* ZrPtIn (P-62m): GGA-PBEsol (remark: without LO-TO splitting) ω_max(Γ) 209 cm^-1